Simulation summary

[rMS-RPBEl] Zn4SSeTe2 in No. 160 (remark: doubtful: it includes the strain energy of another functional's geometry): formation enthalpy = -0.49 eV/atom